Calculated properties

| formula | case | method | remark | reaction energy for filling the oxygen vacancy with ½Cl2 (charge state 0 → +1, Fermi level at the CBM, negative if favorable) [eV] |
|---|---|---|---|---|
| substitutional Cl on the O site in amorphous Ga-Zn-O (Ga:Zn = 1:1) | O site, originally CN = 3 with r(O–Ga) = 1.83, 1.84 Å and r(O–Zn) = 1.98 Å | HISS | a learned potential made the glass; not checked against measurements; one site in one model; includes a lasting rearrangement of the glass | -1.17 |